DFT results

When a free-standing 2D crystal of In₂Si₂P₃Br₃ is calculated with hybrid DFT (HSE06), the calculated minimum vertical band gap is 2.434 eV. When ordered Ba₃Hf₀.₅Zr₁.₅O₇ (space group Amm2) is calculated with DFT (r2SCAN) (remark: doubtful), the direction-averaged hole mass mh (harmonic mean) is 1.482 m0. We ran DFT (PBEsol) on Li₂HgSiS₂Se₂ (space group Fmm2) and found that its E_f is -0.79 eV per atom. We ran TASK on C₄H₁₂I₄N₂ (space group P-1) and found that its direction-averaged hole mass mh (harmonic mean) is 1.490 m0. When fcc Ar (space group Fm-3m) is calculated with rVV10, the bulk modulus is 5 GPa. When it is measured, the bulk modulus is 2.7 GPa (solid, temperature above 0 K). When Fr3CuAg2Bi2 (space group C2/m) is calculated with PET-MAD-S 1.6 (machine-learned potential), the cell volume per atom is 39.2 Å³/atom. When LiLa₂AgO₂Se₂ (space group P-4m2) is calculated with DFT (PBEsol), the CBM effective mass is 0.29 m0. We ran DFT (PBEsol) on ordered SrAl₀.₅Ga₀.₅SnH (space group P3m1) and found that its E_f is -0.50 eV per atom. We ran hybrid DFT (HSE06) on SbAlPAs (space group R3m) and found that its density of states within about 0.2 eV of the Fermi energy is 0.247 states/eV per atom and its average Fermi velocity is 12.39 10⁵ m/s. We ran CHGNet 0.3.0 (machine-learned potential) on TiMnFePt (space group Pmmm) (uniaxial strain ∥ [001]: -2.4%) and found that its cell volume per atom is 13.6 Å³/atom. We ran DFT (PBEsol) on CrPt4CoP (space group P4/mmm) (on the lattice of CrPt4PdP) and found that its density of states within about 0.2 eV of the Fermi energy is 1.201 states/eV per atom, its spin polarisation near the Fermi level is 36.58 % and its maximum spin magnetic moment on a single atom is 2.546 μB. We ran PET-OMat-S (machine-learned potential) on La2Pt2SiGe3 (space group Amm2) (+1.5% uniaxial strain along [001]) and found that its strain energy is 1.100 meV per atom and its uniaxial stress σ (positive in tension) is 1.081 GPa. We ran DFT (r2SCAN) on TaPt₅ (space group C2/m) and found that its E_f is -0.56 eV per atom. When VW3O8 (space group Imm2) is calculated with DFT-LDA, the density of states within about 0.4 eV of the Fermi energy is 0.337 states/eV per atom. When RhNi₃Al₄ (space group P4/mmm) is calculated with DFT (r2SCAN), the lowest ω_opt(Γ) (< 0 if imaginary) is 137.9 cm⁻¹. When C4H12Br2CuN20 (space group P4nc) is calculated with r²SCAN+D3(BJ), the elastic stiffness c33 is 23.61 GPa, the elastic stiffness c44 is 1.89 GPa and the VRH Poisson's ratio is 0.369. We ran MACE-MPA-0 (machine-learned potential) on SrMnZnAs (space group P4/nmm) and found that its elastic stiffness c44 is 9.97 GPa, its VRH Poisson's ratio is 0.334, its speed of sound (longitudinal, polycrystalline) is 3.895 km/s, its transverse wave speed cT in a polycrystalline solid is 1.945 km/s and its θD from elastic constants is 235.5 K. When CaZn₂O₃ (space group Immm) (cell parameters taken from SrZn₂O₃) is calculated with HSE06+BSE, the n(589 nm) with excitonic effects is 2.160. We ran evGW@r²SCAN on Cd₅ZnSSe₅ (space group P3m1) (-3% (0001) biaxial strain) and found that its calculated band gap Eg is 1.63 eV. We ran LAK on ScAl₂B₆ (space group P6/mmm) and found that its calculated band gap Eg is 0.00 eV. We ran PET-OMAD-S (machine-learned potential) on AgBGe₄N₄ (space group P-43m) and found that its cell volume per atom is 30.0 Å³/atom. When MnCoP (space group P4/nmm) is calculated with MACE-MPA-0 (machine-learned potential) (remark: without LO-TO splitting), the ω_max(Γ) is 391 cm⁻¹. When neptunyl fluoride (space group R-3m) (uniaxial strain ∥ [11-20]: +3%) is calculated with HISS, the calculated band gap Eg is 5.40 eV. We ran DFT (PBEsol) on GeSi5N8 (space group F-43m) and found that its cell volume per atom is 8.5 Å³/atom.